Simulation summary

Pca2_1 HfO$_{2}$ (001) slab in vacuum (6 cation layers), polar axis c, 1×2 cell, with 2 × (OH⁻ added on the positive face and H⁺ added on the negative face), doped with 1 Ba for Hf and 1 O vacancy per 52 Å² cell, dopants in the outermost cation layer at the polarization's positive face by LDA on r²SCAN+rVV10 geometries (remark: the same calculation in r2SCAN+rVV10 missed its lab check; the doped film is only metastable with the dopants in the middle; includes a lasting rearrangement of the host with the dopants in the middle) → segregation energy from the film's middle (negative if favorable) -2.218 eV per Ba
perovskite modification of NdScO$_{3}$, stress-free, space group Pnma by r²SCAN+rVV10 (remark: not checked against measurements) → avg. bond distance for Nd 2.459 Å, minimum first-shell bond length R$_{min}$ of Nd 2.334 Å, Nd effective coordination number 6.5, maximum Nd displacement from the ideal position 0.33 Å, avg. bond distance for Sc 2.097 Å, minimum first-shell bond length R$_{min}$ of Sc 2.087 Å
F-terminated Si(100)-(2×1), one F per dimer atom, etch step (*Si)2(*SiF)Si• + CF4(g) → (*Si)2(*SiF)SiF + CF3(g) (the dangling bond taking F from CF4), 1.18 nm² cell by r²SCAN+rVV10 → Si-F separation at the saddle point (bond formed in the reaction) 1.92 Å, fluorine-carbon distance in the transition-state geometry, for the bond that breaks 1.72 Å, lower bound on the imaginary-mode wavenumber of the transition state 629 cm⁻¹
an O vacancy near the interface of amorphous HfO2 on amorphous InGa3Zn2O8, 0.7 Å into the amorphous InGa3Zn2O8 from interface 2, at a site bonded to 1 Ga + 1 Hf + 1 Zn by HSE06 (remark: one site in one model; shallow levels aren't counted; a lower structure may be missing) → q for E$_{VBM}$ ≤ E$_{F}$ ≤ E$_{CBM}$ in a-InGa$_{3}$Zn$_{2}$O$_{8}$ 2 e
amorphous In-Ga-Zn-O (In:Ga:Zn = 2:1:1), O atom (bonded to 3 In and 1 Ga at 1.91 to 2.51 Å), defect-free, quenched sample 2 by HSE06 on r²SCAN geometries (remark: such values missed their lab check; a learned potential made the glass) → C_Q(¹⁷O) -2.71 MHz
O vacancy with added N near the amorphous HfO$_{2}$/amorphous In$_{3}$GaZn$_{2}$O$_{8}$ interface, 0.5 Å into the amorphous In3GaZn2O8 from interface 2 by HSE06 (remark: one site in one model; the defect moves or rebonds away from this site; a lower structure may be missing; includes a wider rearrangement of the stack; not checked against measurements) → defect passivation energy, N$_{2}$ molecule reference, mid-gap Fermi level of amorphous In$_{3}$GaZn$_{2}$O$_{8}$ (negative = energy released) 3.33 eV, passivation energy relative to NH$_{3}$ less 3/2 H$_{2}$, E$_{F}$ at midgap of amorphous In$_{3}$GaZn$_{2}$O$_{8}$ (negative if exothermic) 4.44 eV
Pt$_{2}$Al$_{3}$ [P$\bar{3}$m1] by r²SCAN+SOC + Boltzmann transport (remark: the same calculation in r2SCAN missed its lab check) → electron mean free path λ along a at 295 K, from the ρλ product and the phonon-limited resistivity 26.4 nm, c-axis electron mean free path at 295 K, ρλ/ρ$_{ph}$ 27.8 nm, current-weighted electron mean free path along the a axis at 295 K 27.4 nm, current-weighted electron MFP along c at 295 K 28.9 nm
amorphous InGaZnO$_{4}$, O atom (bonded to 3 Ga; 3.78 Å from the defect) at interstitial H (charge -1; as H on metal; nearest metals In at 2.1 Å, In at 2.1 Å, Zn at 2.7 Å, Ga at 2.7 Å and In at 2.7 Å) by HSE06 on r²SCAN geometries (remark: such values missed their lab check; a learned potential made the glass; usually not the lowest form at this charge) → C_Q(¹⁷O) 5.45 MHz
gas-phase dissociation SnH3(vinyl) → SnH2(vinyl) + H by CCSD(T)//ωB97X-D3(BJ) (remark: not checked against measurements) → bond dissociation energy D_0 3.20 eV
diamond-cubic germanium [Fd$\bar{3}$m], substitutional Zr (Zr$_{Ge}$), neutral, Zr relaxed off the site by PBEsol (partly with r²SCAN force constants) + T-matrix and Boltzmann transport (remark: the same calculation in r2SCAN missed its lab check; from a small supercell, whose images affect the defect strongly; the host's gap nearly or wholly closes in this functional) → defect density threshold for 10% suppression of κ$_{ph}$ at T = 300 K 5.5e+18 per cm³, defect density threshold for 50% suppression of κ$_{ph}$ at T = 300 K 9.5e+19 per cm³
Rh(CH2CHCHCH2)Cp adsorbed on Rh(211) by r²SCAN+rVV10//rev-vdW-DF2 (remark: the same calculation in rev-vdW-DF2 missed its lab check; the slab's lower magnetic state isn't used) → formation energy (against Rh(CH2CHCHCH2)Cp(g)) -4.38 eV, formation energy w.r.t. Rh(s) + CH$_{4}$(g) + H$_{2}$(g) 7.74 eV
hexagonal trinickel nitride, r2SCAN structure by r²SCAN + Boltzmann transport with a constant mean free path (remark: this method missed its lab check; so anisotropic that a polycrystal's value can lie far from the mean) → effective carrier density derived from the magnitude of the averaged Hall coefficient at 295 K 1.94 ×10²² cm⁻³, carrier Hall mobility normalised to a mean free path of 1 nm at 295 K 2.20 cm² V⁻¹ s⁻¹
bare Co(0001), reaction Ru(EtCp)2 → C14H17Ru* + H* (by C-H scission; Ru(EtCp)2 = bis(ethylcyclopentadienyl)ruthenium) at a full inhibitor layer of bis(dimethylamino)dimethylsilane (bound by SiMe2(NMe2)2 → SiC6H17N2* + ½ H2; 0.7 per nm²), 1.47 nm² cell, gas at 10 Pa by transition-state theory on r²SCAN+rVV10 (remark: not checked against measurements; no path to this product was searched; the inhibitors move aside, over an unknown barrier; with estimated vibrations) → log10 of net reaction events per site per second at 150 °C, disregarding competing reactions 4.2, log10 of net reaction events per site per second at 250 °C, disregarding competing reactions 4.1, log10 of net reaction events per site per second at 350 °C, disregarding competing reactions 4.1
unsaturated bond on a Ge atom bonded to three other Ge atoms, close to the interface of GeO$_{2}$ on Ge(001), 1.5 Å into the Ge from interface 2, total charge +1, reaction: Ge-H + H in a bond of the channel → bare Ge + H2 by HSE06 (remark: one path at one site in one model; an end point may not be fully relaxed; not checked against measurements) → initial-state energy E$_{IS}$ referenced to an isolated neutral DB, H$_{2}$(g) and a hole at the germanium valence band edge 0.25 eV
YAG (yttrium aluminium garnet) [Ia$\bar{3}$d], Ga atom occupying an Al lattice site (Ga$_{Al}$), on the 24d site with 4 O neighbours at a mean 1.77 Å by DD-RSH-CAM (remark: this charge state isn't settled) → distance between Ga and its nearest neighbor O in the +2 charge state 1.74 Å, Ga displacement from the ideal lattice site, charge state +2 0.76 Å, distance between Ga and its nearest neighbor O in the +1 charge state 1.83 Å, Ga displacement from the ideal lattice site, charge state +1 0.01 Å, distance between Ga and its nearest neighbor O in the 0 charge state 1.83 Å, Ga displacement from the ideal lattice site, charge state 0 0.00 Å
gas-phase dissociative ionization e⁻ + Co(iPr-amd) → Co⁺ + iPr-amd + 2 e⁻, iPr-amd: N,N'-diisopropylacetamidinato by ωB97M-V//ωB97X-D3(BJ) (remark: not checked against measurements) → E$_{th}$ (thermochemical, 0 K) 10.52 eV